Crystal & Space group & Case & Theory & Remark & Result \\
\hline
Bi2O2Se & I4/mmm & +1.5% biaxial strain in the (001) plane & PET-OMAD-S (machine-learned potential) & - & energy relative to the unstrained cell 6.679 meV/atom; mean in-plane stress, positive in tension 3.593 GPa \\
TiCd & P4/nmm & +3% biaxial strain in the (001) plane, other dimensions held & PET-MAD-S 1.6 (machine-learned potential) & - & energy relative to the unstrained cell 18.47 meV/atom; mean in-plane stress, positive in tension 4.805 GPa \\
L12 ScAl3 & Pm-3m & -3% biaxial strain in the (110) plane & PET-OMAD-S (machine-learned potential) & - & energy relative to the unstrained cell 19.52 meV/atom; mean in-plane stress, positive in tension -6.521 GPa \\
platinum (Pt) & Fm-3m & +4.5% uniaxial strain along [110] & MACE-MPA-0 (machine-learned potential) & - & energy relative to the unstrained cell 8.346 meV/atom; uniaxial stress, positive in tension 2.930 GPa \\
rock-salt PbSe & Fm-3m & +2.25% biaxial strain in the (001) plane & PET-OMAD-S (machine-learned potential) & - & energy relative to the unstrained cell 10.84 meV/atom; mean in-plane stress, positive in tension 2.561 GPa \\
fluorite-type CoSi2 & Fm-3m & +2% uniaxial strain along [110] & PET-MAD-S 1.6 (machine-learned potential) & - & energy relative to the unstrained cell 2.942 meV/atom; uniaxial stress, positive in tension 3.972 GPa \\
L1₁-ordered PtCu & - & +4.5% uniaxial strain along [0001] & EAM (force field) & - & energy relative to the unstrained cell 16.33 meV/atom; uniaxial stress, positive in tension 9.330 GPa \\
Al2PAs & P3m1 & +2.4% biaxial strain in the (0001) plane & PET-MAD-S 1.6 (machine-learned potential) & - & energy relative to the unstrained cell 13.26 meV/atom; mean in-plane stress, positive in tension 3.928 GPa \\
cubic boron arsenide & F-43m & +2.4% biaxial strain in the (110) plane & MACE-MPA-0 (machine-learned potential) & - & energy relative to the unstrained cell 15.66 meV/atom; mean in-plane stress, positive in tension 7.453 GPa \\
AlB2P2As & I-4m2 & +1.5% uniaxial strain along [001], other dimensions held & DFT-PBEsol & - & energy relative to the unstrained cell 2.538 meV/atom; uniaxial stress, positive in tension 3.652 GPa \\
TiSiC2 & P-4m2 & -2.4% biaxial strain in the (110) plane & DFT (LDA) & - & energy relative to the unstrained cell 8.524 meV/atom; mean in-plane stress, positive in tension -5.215 GPa \\
rock-salt titanium nitride & - & -2.4% uniaxial strain along [110] & MEAM (force field) & - & energy relative to the unstrained cell 8.910 meV/atom; uniaxial stress, positive in tension -12.67 GPa \\
wurtzite zinc oxide & P63mc & +0.75% uniaxial strain along [0001] & Tersoff (force field) & - & energy relative to the unstrained cell 0.307 meV/atom; uniaxial stress, positive in tension 1.140 GPa \\
rhombohedral aluminum carbide & - & +2.4% uniaxial strain along [0001] & DFT (r2SCAN) & - & energy relative to the unstrained cell 7.273 meV/atom; uniaxial stress, positive in tension 8.477 GPa \\
Mg2Si & Fm-3m & +0.8% uniaxial strain along [111] & WC & - & energy relative to the unstrained cell 0.444 meV/atom; uniaxial stress, positive in tension 0.848 GPa \\
ordered In0.5Ga0.5N & R-3m & -1% biaxial strain in the (0001) plane & PET-OMat-S (machine-learned potential) & - & energy relative to the unstrained cell 2.889 meV/atom; mean in-plane stress, positive in tension -4.129 GPa \\
boron nitride (BN) & Fmm2 & -1% biaxial strain in the (010) plane & rev-vdW-DF2 & - & energy relative to the unstrained cell 6.279 meV/atom; mean in-plane stress, positive in tension -11.24 GPa \\
Ti2Ag & I4/mmm & +3% biaxial strain in the (001) plane, other dimensions held & EAM (force field) & - & energy relative to the unstrained cell 19.43 meV/atom; mean in-plane stress, positive in tension 5.433 GPa \\
LiF & Fm-3m & +0.5% biaxial strain in the (111) plane & DFT-PBEsol & - & energy relative to the unstrained cell -0.012 meV/atom; mean in-plane stress, positive in tension 0.862 GPa \\
Be2C & Fm-3m & +1.6% uniaxial strain along [111] & optB86b-vdW & - & energy relative to the unstrained cell 2.312 meV/atom; uniaxial stress, positive in tension 6.712 GPa \\
calcium cyanamide (CaCN2) & R-3m & +1.5% biaxial strain in the (0001) plane & DFT (r2SCAN) & - & energy relative to the unstrained cell 1.904 meV/atom; mean in-plane stress, positive in tension 1.639 GPa \\
ordered Mg0.5Zn0.5Se & R-3m & -3.6% uniaxial strain along [0001], other dimensions held & DFT-PBEsol & - & energy relative to the unstrained cell 11.23 meV/atom; uniaxial stress, positive in tension -5.069 GPa \\
β-lithium antimonide & - & -2.25% uniaxial strain along [111], other dimensions held & MACE-MPA-0 (machine-learned potential) & - & energy relative to the unstrained cell 2.851 meV/atom; uniaxial stress, positive in tension -2.363 GPa \\
rock-salt NaCl & Fm-3m & +0.8% uniaxial strain along [110] & PBE+D3(BJ) & - & energy relative to the unstrained cell 0.162 meV/atom; uniaxial stress, positive in tension 0.291 GPa \\
silicon carbide (SiC) & P3m1 & +1.5% biaxial strain in the (0001) plane & r²SCAN+D4 & - & energy relative to the unstrained cell 8.220 meV/atom; mean in-plane stress, positive in tension 8.295 GPa \\
fluorite CdF2 & Fm-3m & +2.25% biaxial strain in the (001) plane & PET-OMat-S (machine-learned potential) & - & energy relative to the unstrained cell 7.275 meV/atom; mean in-plane stress, positive in tension 3.749 GPa \\
cubic barium fluoride & - & -3% biaxial strain in the (111) plane, other dimensions held & DFT-PBEsol & - & energy relative to the unstrained cell 18.09 meV/atom; mean in-plane stress, positive in tension -4.891 GPa \\
ordered ZnS0.5Se0.5 & P3m1 & +1.6% biaxial strain in the (0001) plane & SevenNet-0 (machine-learned potential) & - & energy relative to the unstrained cell 4.063 meV/atom; mean in-plane stress, positive in tension 1.819 GPa \\
fluorite-type platinum dialuminide & - & +4.5% biaxial strain in the (110) plane & DFT-PBEsol & doubtful & energy relative to the unstrained cell 27.73 meV/atom \\
barium trisulfide (BaS3) & P-421m & -2% biaxial strain in the (110) plane & PET-OMat-S (machine-learned potential) & - & energy relative to the unstrained cell 5.621 meV/atom; mean in-plane stress, positive in tension -1.800 GPa \\
wurtzite indium nitride & - & +4.5% biaxial strain in the (0001) plane, other dimensions held & GFN1-xTB (tight binding) & - & energy relative to the unstrained cell 34.58 meV/atom; mean in-plane stress, positive in tension 6.408 GPa \\
ordered Mg0.75Zn0.25O & P4/mmm & -0.8% biaxial strain in the (001) plane & DFT (r2SCAN) & - & energy relative to the unstrained cell 1.368 meV/atom; mean in-plane stress, positive in tension -2.763 GPa \\